non-crystalline Si3N4 functionalized with NH2 at 4.3 groups/nm² and NH at 4.3 groups/nm², C atom (bonded to 3 H and Ga; one of 3 alike) of intact adsorbed GaMe3, surface coverage 0.86 nm⁻²; r2SCAN on r2SCAN+rVV10 geometries (remark: one small patch, and a learned potential made the glass; the surface is metastable, as it has a lower form); Bader atomic charge q(C) in the electronic ground state: -0.39 e; net Bader charge of the core-ionized carbon atom, core-hole charge included: -1.21 e; Bader electrons gained by the adsorbate upon core-hole creation (overestimates the charge transfer): 0.11; spread of the C 1s initial-state shifts across like atoms (highest minus lowest): 0.21 eV
monoclinic hafnium oxide (space group P21/c, no. 14), N_O–Cu_i center, most favourable atomic arrangement for each defect charge; HSE06 (remark: not checked against measurements); relaxation volume in charge state +2 with the Fermi level at the valence band maximum: 7.5 Å³; relaxation volume of the defect with charge +2, electron chemical potential at the CBM: 7.6 Å³; dE_f/dε_∥ ((001) biaxial strain, tension positive, charge state +2, EF = E_VBM): -165 meV/%; strain coefficient of the formation energy for uniaxial stress along [100], tension positive, charge state q = +2, EF = VBM: -60 meV/%
low-density amorphous structure of InGaZnO4 at 4.75 grams per cubic centimetre, O atom (bonded to 1 In, 1 Ga and 1 Zn; 3.73 Å from the defect) at interstitial H (charge +1; as a hydroxyl; nearest metals Ga at 2.5 Å, Ga at 2.7 Å, In at 2.8 Å, Ga at 3.3 Å and Ga at 3.9 Å); HSE06 on r2SCAN geometries (remark: such values missed their lab check; a learned potential made the glass; includes a lasting rearrangement of the glass); ¹⁷O quadrupolar coupling constant C_Q: 5.95 MHz
molybdenum boride Mo3B2 (space group P4/mbm, no. 127), r2SCAN-optimized geometry; LAK + Boltzmann transport with a constant relaxation time (remark: the same calculation in r2SCAN missed its lab check on Hall coefficients for a constant mean free path); low-field Hall coefficient R0 for H ∥ a at T = 295 K: -1.21 ×10⁻¹⁰ m³/C; ordinary part of the weak-field Hall coefficient at 295 K for H//c (RH < 0 if electron-like): -2.28 ×10⁻¹⁰ m³/C; directionally averaged low-field Hall coefficient R0 at T = 295 K: -1.57 ×10⁻¹⁰ m³/C
isolated neutral Rb–Sr diatomic system, different orbitals for different spins, lowest state found; scalar-relativistic r2SCAN; total spin squared ⟨S²⟩ at an interatomic distance of 0.3 Å: 0.75; total spin squared ⟨S²⟩ at an interatomic distance of 0.35 Å: 0.75; total spin squared ⟨S²⟩ at an interatomic distance of 0.4 Å: 0.75; total spin squared ⟨S²⟩ at an interatomic distance of 0.45 Å: 0.75; total spin squared ⟨S²⟩ at an interatomic distance of 0.5 Å: 0.75; total spin squared ⟨S²⟩ at an interatomic distance of 0.6 Å: 0.75
non-crystalline SiO2 with 4.1 surface OH groups per square nanometer, pentakis(dimethylamido)tantalum adsorbed on a full inhibitor layer of bis(dimethylamino)dimethylsilane (bound by SiMe2(NMe2)2 + H* → SiC4H12N* + C2H7N; 2.1 per nm²), less one molecule per cell,, slab cell with a surface area of 1.45 nm²; transition-state theory on r2SCAN+rVV10 (remark: not checked against measurements; one patch of a glass that a learned potential made; the reference layer relaxed to a lower form; the slab has a lower form; with estimated vibrations); Arrhenius activation energy of molecular desorption at 250 °C: 0.73 eV; log10 of the prefactor of molecular desorption in s⁻¹ at 250 °C: 19.6; log10 k_des (k_des in s⁻¹) for desorption of the intact molecule at 150 °C: 10.9; log10 k_des (k_des in s⁻¹) for desorption of the intact molecule at 250 °C: 12.6
Nb single atom on pristine InSe monolayer, free-standing, adsorption site, 64-atom periodic sheet; r2SCAN+rVV10; absolute HOMO level on the vacuum scale, atom side: -5.25 eV; lowest unoccupied molecular orbital (LUMO) energy with respect to the vacuum on the atom's side of the sheet: -4.55 eV
Ru(Me-amd)(CO) adsorbed on Ru/Si-terminated CsCl-type RuSi(110), Me-amd: N,N'-dimethylacetamidinate; rev-vdW-DF2; net atoms-in-molecules (AIM) charge of the adsorbate: -0.97 e; Δφ on adsorption at 0.97 nm² per adsorbate: -1.02 eV; maximum harmonic vibrational wavenumber of the adsorbate: 3073 cm-1
adsorbate-free Ru (0001) facet, surface Ru atom (bonded to H and 9 Ru; level with the adsorbate-free surface's top heavy atom; one of 2 alike) beside reacted PhSH (split into C6H5S (on Ru) and H (on Ru)), surface coverage 0.99 nm⁻²; r2SCAN on r2SCAN+rVV10 geometries (remark: other products may be lower); Bader atomic charge q(Ru) in the electronic ground state: 0.06 e; net Bader charge of the core-ionized ruthenium atom, core-hole charge included: -0.22 e; spread of the Ru 3d5/2 initial-state shifts across like atoms (highest minus lowest): 0.09 eV
reaction 3/2 RhSi(s) + Rh(C2H4)2Cp(g) → 1/2 Rh5Si3(s) + 23/4 C(s) + 13/4 CH4(g); optB88-vdW//rev-vdW-DF2 (remark: this method missed its lab check, putting depositions too far uphill); reaction energy (electronic): -5.30 eV; Gibbs reaction energy at 200 °C, all gases at 1 bar each: -6.63 eV; Gibbs reaction energy at 300 °C, all gases at 1 bar each: -6.89 eV; Gibbs reaction energy at 400 °C, all gases at 1 bar each: -7.13 eV
atomic I adsorbed on Si/Ti-terminated C54-TiSi2(131) (axes a < b < c); detailed balance with unit sticking on r2SCAN+rVV10//rev-vdW-DF2 (remark: the same calculation in rev-vdW-DF2 missed its lab check on binding energies); log10 of the thermal desorption rate constant k_des in s⁻¹ at 200 °C: -20.1; log10 of the thermal desorption rate constant k_des in s⁻¹ at 300 °C: -14.2; log10 of the thermal desorption rate constant k_des in s⁻¹ at 400 °C: -10.0
wurtzite AlN with Sc on 41.7% of the cation sites, (0001) film at +1% biaxial strain, one quasi-random Al28Sc20N48 cell; LDA (remark: the same calculation in r2SCAN+rVV10 missed its lab check); ion-clamped dielectric constant perpendicular to c: 5.63; ε∞ (E ∥ c): 6.04